K<sub>2</sub>CoS<sub>2</sub> (space group Ibam)
functional: r2SCAN+rVV10
c<sub>v</sub> at 298 K: 0.582 kJ/(kg K)

SrIn<sub>2</sub>Te<sub>2</sub>Se<sub>2</sub> (space group Cccm)
functional: r2SCAN+rVV10 and r2SCAN
position of the strongest infrared absorption band: 181 cm⁻¹
I<sub>IR</sub> of the strongest band: 308 km/mol
ΣI_IR: 1253 km/mol
highest LO frequency of the IR-active modes: 223 cm⁻¹

Ba<sub>3</sub>MgIr<sub>2</sub>O<sub>9</sub> (space group P-3m1)
functional: r²SCAN
avg. on-site spring constant k of Ba: 111 N/m
avg. on-site spring constant k of Mg: 116 N/m
avg. on-site spring constant k of Ir: 611 N/m
avg. on-site spring constant k of O: 168 N/m

MgIn2SnO6 (space group R3), electrons
functional: r2SCAN + spin-orbit coupling
thermoelectric power at 900 K and a carrier density of 1e+18 cm⁻³: -460 μV K⁻¹
thermoelectric power at 900 K and a carrier density of 1e+19 cm⁻³: -266 μV K⁻¹
thermoelectric power at 900 K and a carrier density of 1e+20 cm⁻³: -103 μV K⁻¹